Computed values

## CrV2CN2 (Fmmm, #69), -0.5% biaxial strain in the (001) plane
BEEF-vdW results
total magnetic moment per atom: 0.0 μB per atom